Simulation summary

PW91 gives a slab model of the (100) surface of CuAl2 (about 9 Å thick) a work function Φ of 4.1 eV. PBEsol predicts that the L11 CuNi(11-20) surface (4.9 Å film) has a work function Φ of 4.6 eV. PBE predicts that a slab model of the (001) surface of tantalum(IV) carbide (about 9 Å thick, with Nb for the outermost Ta) has a work function Φ of 3.3 eV. PBEsol gives the (010) surface of TiNbSi4 (Amm2) (7.0 Å film) a work function Φ of 4.6 eV. PBE predicts that the MoSiC2(11-20) surface (R3m) (6.2 Å film) has a work function Φ of 4.6 eV. PBE gives the LiInO(110) surface (P4/mmm) (4.1 Å film) a work function Φ of 3.7 eV. LDA predicts that the ThCr2Si2-type Rh2BaAs2(101) surface (I4/mmm) (3.8 Å film) has a work function Φ of 4.3 eV. RPBE gives a slab model of the (100) surface of vanadium(IV) oxide (about 11 Å thick) a work function Φ of 5.6 eV. LDA predicts that the PbSiGe2(11-20) surface (R3m) (10.6 Å film) has a work function Φ of 4.8 eV. PBE predicts that a slab model of the (111) surface of elemental tantalum (about 10 Å thick, with Au for the outermost Ta) has a work function Φ of 4.6 eV. PBE gives the Mo2Ta(110) surface (Fmmm) (5.3 Å film) a work function Φ of 4.0 eV. LDA predicts that the B2 cobalt monoaluminide(110) surface (9.9 Å film) has a work function Φ of 5.1 eV. PBEsol gives the Ni3CoHf2Si4(010) surface (Cm) (5.6 Å film) (remark: doubtful: the cell's symmetry or starting geometry may have kept it from a lower structure) a work function Φ of 4.7 eV. LDA gives a free-standing 2D crystal of ScSbSTe2 (R3m) (2 layers) a work function Φ of 3.3 eV. PBE predicts that the (001) surface plane of arsenopyrite (iron arsenide sulfide) (10.7 Å film) (remark: doubtful) has a work function Φ of 4.8 eV. PBEsol predicts that a slab model of the (100) surface of CaCO (about 9 Å thick, with B for the outermost C) has a work function Φ of 2.7 eV.